First-principles data

| compound | space group | system | theory | remark | result |
|---|---|---|---|---|---|
| amorphous oxide with a metal composition of In:Ga:Zn = 3:2:1 | - | O atom (bonded to 2 In, 1 Ga and 1 Zn at 1.87 to 2.21 Å), pristine structure from quench run 3 | LAK on r2SCAN geometries | such values missed their lab check; a learned potential made the glass; the sign means little, as η is near 1 | quadrupole coupling C_Q of ¹⁷O -2.68 MHz |
| indium zinc oxide (amorphous, 1 In per 2 Zn) | - | O atom (bonded to 4 Zn; 3.51 Å from the defect) at an O vacancy holding one H (charge +1; as H on metal; the missing O was bonded to 3 Zn; nearest metals Zn at 1.7 Å, Zn at 1.8 Å, Zn at 2.7 Å, Zn at 2.9 Å and Zn at 3.2 Å) | r2SCAN meta-GGA | not checked against measurements; a learned potential made the glass; without the cell's charged background, about 0.2 eV higher per unit of positive charge; with the core hole its sign may differ | initial-state O 1s binding-energy shift (relative to its element's mean in the defect-free film) -0.33 eV; initial-state O 1s binding-energy shift (relative to the same atom without the defect) -0.23 eV |
| Ir(CH$_2$CHCH$_2$)(CO)$_3$ adsorbed on O-precovered Ir(111) with 7.4 O atoms per nm² | - | 1.61 nm² of surface per periodic cell | RPBE//rev-vdW-DF2 | the same calculation in rev-vdW-DF2 missed its lab check on clean surfaces; a ligand is bound by another atom than usual; an adsorbed state may be short-lived | adsorption energy (negative if bound) -0.19 eV |
| α-Al$_2$O$_3$ | R$\bar{3}$c | complex of a missing aluminum atom and a hafnium atom occupying an aluminum lattice site, charge +1, spin 3/2, about C1 symmetry, nucleus: Al with 6 O at 1.83 to 1.96 Å, 3.71 Å from the atom with the most spin | HSE06 hybrid DFT | the ground state is unsure; the isotropic part lacks core polarization | isotropic ²⁷Al hyperfine coupling a -12.3 MHz; axial ²⁷Al hyperfine coupling b (A∥ = a + 2b) -0.42 MHz |
| reaction Ni(dmap)2(g) + 2 SiH3N(CH3)2(g) → NiSi2(s) + Hdmap(g) + CH3N(CH3)CH2C(CH3)O(g) + 2 HN(CH3)2(g) + 2 H2(g) | - | Hdmap: 1-dimethylamino-2-propanol, dmap: 1-dimethylamino-2-propoxide | rev-vdW-DF2 | this method missed its lab check, putting depositions too far uphill | electronic reaction energy -0.78 eV; reaction free energy with each gas at 1 bar (200 °C) -2.99 eV; reaction free energy with each gas at 1 bar (300 °C) -3.45 eV; reaction free energy with each gas at 1 bar (400 °C) -3.90 eV |
| ordered In$_{0.5}$Ga$_{0.5}$As | - | primary Ga recoil, ZB with CuAu ordering, 4 As nearest neighbours, 144-atom cell, 0 K, PKA direction [-0.75 1 0.93], 65° off the nearest-neighbour bond, straight-line miss distance 2.0 Å at the In atom 3.6 Å ahead | r2SCAN molecular dynamics | - | greatest kinetic energy of any other atom (after a recoil of 6.91 eV) 1.9 eV; greatest kinetic energy of any other atom (after a recoil of 7.57 eV) 0.2 eV; greatest kinetic energy of any other atom (after a recoil of 8.29 eV) 0.4 eV |
| Cl-terminated Si$_{0.5}$Ge$_{0.5}$(100)-(2×1) (one Cl per dimer atom) | - | one impact of a neutral 25 eV Ar atom, perpendicular incidence, target point 0.1 Å from the highest Si, line 0.64 Å from Cl lying 1.9 Å above the top and 0.10 Å from Si lying at the top, substrate at 0 K, depth zero at the host's highest atom and negative above it | r2SCAN molecular dynamics | one trajectory, not a mean | gain in potential energy (at 43.1 fs) 2.68 eV; gain in potential energy (at 60.6 fs) 7.13 eV; gain in potential energy (at 129.9 fs) 16.62 eV; gain in potential energy (at 255.3 fs) 12.63 eV; gain in potential energy (at 381.3 fs) 10.27 eV; gain in potential energy (at 465.3 fs) 9.98 eV |
| indium zinc oxide (amorphous, 2 In per 1 Zn) | - | O atom (bonded to 3 In and 1 Zn; 3.13 Å from the defect) at an O vacancy with one H 3.3 Å away (charge -1; as H on metal; the missing O was bonded to 3 In and 1 Zn; the metals nearest to the vacant site are In at 1.8 Å, In at 1.9 Å, In at 2.0 Å, In at 3.4 Å and In at 3.5 Å) | LAK on r2SCAN geometries | such values missed their lab check; a learned potential made the glass; metals trap two of the electrons, and in HSE06 such forms are almost never as stable as charge +1; the sign means little, as η is near 1 | quadrupole coupling C_Q of ¹⁷O 2.64 MHz |
| reaction RhCp(CO)2* → Rh(CO)2* + (Cp)* on Rh(211) precovered with 11.2 H per nm² | - | 1.78 nm² of surface per periodic cell | harmonic transition-state theory on optB88-vdW//rev-vdW-DF2 | the same calculation in rev-vdW-DF2 missed its lab check on clean surfaces' barriers; only an estimate, as no saddle converged; may be too fast, as any rise to the separated fragments isn't counted | log10 of the reaction probability per collision from the gas (300 °C, if the layer doesn't block it) 0.0 |
| clean (110) surface of InAs | - | reaction N (adatom) + As (top layer) → N (top layer) + As (adatom) (incorporation of an adatom), cell cross-section 1.57 nm² parallel to the surface | HSE06-D3(BJ)//r2SCAN+rVV10 | not checked against measurements; includes a rearrangement of the surface | incorporation energy (negative if favourable) -0.08 eV |
| indium gallium oxide (amorphous, 1 In per 5 Ga) | - | O atom (bonded to 1 In and 2 Ga; 3.07 Å from the defect) at an O vacancy with two H 4.2 and 7.2 Å away (charge +2; as one H on metal and a hydroxyl; the missing O was bonded to 3 Ga; the metals nearest to the vacant site are Ga at 1.9 Å, Ga at 2.2 Å, Ga at 2.3 Å, Ga at 3.0 Å and Ga at 3.0 Å) | r2SCAN meta-GGA | such values missed their lab check; a learned potential made the glass | quadrupole coupling C_Q of ¹⁷O 5.53 MHz; field-gradient asymmetry η 0.35 |
| amorphous oxide with a metal composition of In:Ga:Zn = 3:1:1 | - | Ga atom (bonded to 5 O; to 4 O without the defect; 3.76 Å from the defect) at interstitial H (charge -1; as a hydroxyl; nearest metals In at 2.3 Å, Zn at 2.3 Å, Zn at 2.6 Å, In at 2.7 Å and In at 2.8 Å) | r2SCAN meta-GGA | such values missed their lab check; a learned potential made the glass; it may ionize in a larger cell; metals trap two of the electrons, and in HSE06 such forms are almost never as stable as charge +1 | quadrupole coupling C_Q of ⁷¹Ga -22.9 MHz; field-gradient asymmetry η 0.13 |
| α-cristobalite SiO$_2$(101) slab bearing 4.9 single silanols (≡Si-OH) per square nanometer of surface | - | band of the symmetric N-C stretch of CH3 bonded to N (3 modes per cell) at the reacting site before the step O-Mo(NMe2)3* → O-MoH(NMe2)2* + MeN=CH2 (earlier: Mo(NMe2)4 binds at O-H and loses NMe2 as HNMe2), cell covering 1.6 square nanometres | r2SCAN+rVV10 | such values missed their lab check in r2SCAN+rVV10 | harmonic wavenumber of the band's lowest mode 921 cm-1; harmonic wavenumber of the band's highest mode 957 cm-1; harmonic wavenumber (as seen by a field normal to the surface) 929 cm-1; harmonic wavenumber (as seen by a field parallel to the surface) 945 cm-1 |
| HfZrO4 | Pc | F on O's site next to Ga on Hf's site, polar orthorhombic phase, Hf and Zr in alternate (001) planes, charge -1, spin 1/2, on the O site with 2 Hf and 1 Zr at a mean 2.11 Å, about C1 symmetry, nucleus: Hf with 7 O at 2.04 to 2.26 Å, 3.5 Å from the atom with the most spin | r2SCAN on HSE06 geometries | this charge is never the stable one; the isotropic part lacks core polarization | isotropic ¹⁷⁷Hf hyperfine coupling a 5.34 MHz; axial ¹⁷⁷Hf hyperfine coupling b (A∥ = a + 2b) 0.52 MHz |
| Br on Mo$_3$Si(110), Si-terminated and precovered with 14.8 Si adatoms/nm² | - | 1.35 nm² of surface per periodic cell | rev-vdW-DF2 | the surface itself rearranges; the layer has a lower arrangement that the search missed | net Bader charge on the adsorbate -0.64 e; work function change on adsorption 0.13 eV; highest harmonic wavenumber of the adsorbate 194 cm-1 |
| reaction SiH3CH3* → SiH2CH3* + H* on Si-terminated IrSi(011) (axes b < a < c) precovered with 8.9 CH3 per nm² | - | 1.57 nm² of surface per periodic cell | RPBE//rev-vdW-DF2 | the layer has a lower arrangement that the search missed; counts from the reactant's rearranged layer; the top may be too high, as its layer is in a higher form than the reactant's | reverse activation barrier from the separately adsorbed products 2.79 eV; energy of the transition state relative to the gas-phase reactant 3.12 eV |
| amorphous In-Ga oxide (In:Ga = 2:1) | - | In atom (bonded to 6 O; to 5 O without the defect; 3.18 Å from the defect) at an O vacancy (charge +2; the missing O was bonded to 4 In; nearest metals In at 2.1 Å, In at 2.2 Å, In at 2.4 Å, In at 2.7 Å and In at 3.2 Å) | LAK on r2SCAN geometries | such values missed their lab check, which had only other elements; a learned potential made the glass | quadrupole coupling C_Q of ¹¹⁵In -169 MHz |
| TS of the protolysis BCl$_3$(g) + (CH$_3$)$_3$CNH$_2$(g) → BCl$_2$NHC(CH$_3$)$_3$(g) + HCl(g) | - | reaction path with 2S+1 = 1 | ωB97X-D3(BJ) | - | magnitude of the imaginary frequency 578 cm-1; total Hirshfeld charge on the first reactant's atoms -0.32 e |
| 4H-SiC | P6$_3$mc | complex of an oxygen interstitial and a titanium atom occupying a silicon lattice site, 4H polytype, charge +1, spin 1/2, on the quasi-cubic site of Si, about Cs symmetry, nucleus: Ti with 1 O at 1.93 Å and 5 C at 1.97 to 2.83 Å, part of the defect, 2.35 Å from the atom with the most spin | PBEsol on HSE06 geometries | transition-metal guests' couplings missed their lab check; the orbital term is left out, and may be large | axial ⁴⁷Ti hyperfine coupling b (A∥ = a + 2b) 2.34 MHz |
| bare 2×2-reconstructed Si(111) containing adatoms and rest atoms, following bromine adsorption to 1.3 × 10¹⁴ cm⁻² | - | reaction Br(g) → Br(surface), simulation cell with a 1.53 nm² cross-section parallel to the surface | r2SCAN+rVV10 | this method missed its lab check on metals | mean reaction energy (from zero up to this coverage) -3.60 eV |
| wurtzite AlN | P63mc | Hg on Al's site, charge 0, spin 1/2, about C3v symmetry, nucleus: N with 3 Al at 1.89 Å and 1 Hg at 2.27 Å, with the most spin | HSE06 hybrid DFT | - | principal ¹⁴N hyperfine value (smallest in size) -10.6 MHz; principal ¹⁴N hyperfine value (middle in size) -10.6 MHz; principal ¹⁴N hyperfine value (largest in size) 69.6 MHz; core-polarization part of the isotropic ¹⁴N hyperfine coupling -26.8 MHz |
| Si vacancy with added 4 H near the interface of SiO2 on 4H-SiC(11-20) | - | Δz = 2.3 Å into 4H-SiC from interface 1 | r2SCAN meta-GGA | one site in one model; the defect moves or rebonds away from this site; its rebonding leaves an atom further out short of a bond; not checked against measurements | binding energy (positive if bound) relative to 4 separate atoms of interstitial H 6.8 Å into the 4H-SiC (Fermi level at the VBM of 4H-SiC) 7.60 eV; binding energy (positive if bound) relative to 4 separate atoms of interstitial H 6.8 Å into the 4H-SiC (Fermi level at mid-gap of 4H-SiC) 14.85 eV |
| cubic GaSb | - | platinum interstitial | DD-RSH-CAM | - | distance from the Pt atom to its nearest neighbour, Ga (charge 0) 2.53 Å |
| ordered In$_{0.25}$Al$_{0.75}$As | P$\bar{4}$3m | sodium atom occupying an aluminum lattice site, atomically ordered alloy | r2SCAN meta-GGA | - | Bader charge of the Na atom (defect charge 0) 0.79 e; Bader charge of the Na atom (defect charge -2) 0.79 e |
| aqueous cleavage of the Si-Si bond of SiF-Si across the dimer of a nine-atom cage cut from Si(100) and capped with H (a cluster model of silicon) by water | - | associative mechanism, in pure water, 3 extra water molecules treated explicitly | r2SCAN-D4/SMD//B3LYP-D4 | this method missed its lab check | Gibbs energy of the reactant complex relative to the separated reactants (25 °C) 21.6 kJ/mol; Gibbs energy of the first transition state relative to the separated reactants (Si-O forms and H transfer, 25 °C) 64.9 kJ/mol; Gibbs energy of the first intermediate relative to the separated reactants (adduct, 25 °C) 52.5 kJ/mol; Gibbs energy of the second transition state relative to the separated reactants (Si-Si breaks, 25 °C) 64.5 kJ/mol; Gibbs energy of the second intermediate relative to the separated reactants (with the bond broken and a new group on the center, 25 °C) 50.0 kJ/mol; Gibbs energy of the third transition state relative to the separated reactants (2 H transfers, 25 °C) 43.3 kJ/mol |
| elementary step *N$_2$H$_4$ → 2 *NH$_2$ on Mo(321) in the presence of 12.6 preadsorbed NH species per nm² | - | 1.11 nm² of surface per periodic cell | harmonic transition-state theory on optB88-vdW//rev-vdW-DF2 | the same calculation in rev-vdW-DF2 missed its lab check on clean surfaces' barriers; the barrier may be too high, as the path starts above the reactants' lowest state | log10 of the forward rate constant in s⁻¹ (200 °C) 7.5; log10 of the forward rate constant in s⁻¹ (300 °C) 8.4; log10 of the forward rate constant in s⁻¹ (400 °C) 9.0; log10 of the backward rate constant in s⁻¹ (300 °C, per site at unit coverages) -25.6 |
| zinc blende ZnS | F$\bar{4}$3m | complex of a missing zinc atom and a silver atom occupying a zinc lattice site, global-minimum configuration found for each charge state | HSE06 hybrid DFT | not checked against measurements | transition level above the valence band top at a hydrostatic volume change of -1.5% (-1/-2) 1.545 eV; transition level above the valence band top at a hydrostatic volume change of +1.5% (-1/-2) 1.609 eV; transition level above the valence band top at +2% biaxial strain in the (001) plane in the most favourable orientation (-1/-2) 1.555 eV; transition level above the valence band top at -1% strain under uniaxial stress along [110] in the most favourable orientation (-1/-2) 1.565 eV; transition level above the valence band top at +1% strain under uniaxial stress along [110] in the most favourable orientation (-1/-2) 1.580 eV |
| perovskite-phase SrTiO$_3$ with Na occupying 1 of the Sr sites and Ta occupying 1 of the Ti sites in 8 formula units | - | single SQS, zero stress, space group Cm, pseudocubic a ≤ b ≤ c | DFT-LDA | not checked against measurements; its symmetry isn't settled | lattice constant a 3.850 Å; lattice constant b 3.867 Å; lattice constant c 3.867 Å; volume per formula unit 57.57 Å³; mean bond angle at the anions that join octahedra 168.8 degrees; largest deviation of a cell angle from 90° 0.1 degrees |
| elementary step CH$_3$CH(CH$_3$)NCHCH$_3$* → CH$_3$CH(CH$_3$)NCCH$_3$* + H* on the Al/Cu-terminated θ-CuAl$_2$(101) surface | - | - | harmonic transition-state theory on rev-vdW-DF2 | this method missed its lab check on barriers | log10 of the forward rate constant in s⁻¹ (200 °C) 6.1; log10 of the forward rate constant in s⁻¹ (300 °C) 7.4; log10 of the forward rate constant in s⁻¹ (400 °C) 8.3; log10 of the backward rate constant in s⁻¹ (300 °C, per site at unit coverages) 6.5; log10 of the reaction probability per collision from the gas (300 °C) -0.5 |
| clean wurtzite ZnO(10$\bar{1}$0) slab | - | ordered monolayer of the phosphonic acid C11H26NO3P (R-PO(OH)2 → RPO3H* + H*, R = 11-aminoundecyl, H* on a surface anion) | BEEF-vdW on rev-vdW-DF2 geometries | not checked against measurements; a small difference, which magnifies errors; at one density or more, protons moved, so the layer isn't quite the equation's product | reaction energy per added molecule (on going from 2.39 to 2.98 per nm², negative if favourable) -3.6 eV |
| aqueous conversion of [Cd(H3SiO4)(OH)(H2O)4] (distorted octahedral, singlet, ligand bound by 1 O, protonated at O ×3) to [Cd(H3SiO4)(OH)(H2O)3] (trigonal bipyramidal, singlet, ligand bound by 1 O, protonated at O ×3) | - | balanced by liquid water; ligand, in any protonation state: silicate | PBE0-D3(BJ)/SMD//B3LYP-D4 with no outer waters | not checked against measurements | standard Gibbs energy change at 25 °C -5.2 kJ/mol |
| amorphous In-Ga-Zn oxide (In:Ga:Zn = 1:3:6) | - | nearest metal to an H on metal at an O vacancy holding one H (charge -1; with two electrons trapped on metals) | LAK on r2SCAN geometries | such values missed their lab check; a learned potential made the glass; some sites may ionize in a larger cell; some sites include a lasting rearrangement of the glass; most sites are probably less stable than at charge +1 | size of the quadrupole coupling C_Q of ⁶⁷Zn (mean over 16 sites where that is Zn) 20.9 MHz; size of the quadrupole coupling C_Q of ⁶⁷Zn (lowest of 16 sites where that is Zn) 8.9 MHz; size of the quadrupole coupling C_Q of ⁶⁷Zn (highest of 16 sites where that is Zn) 44.6 MHz; scatter (1σ) of the size of the quadrupole coupling C_Q of ⁶⁷Zn (over 16 sites where that is Zn) 9.8 MHz |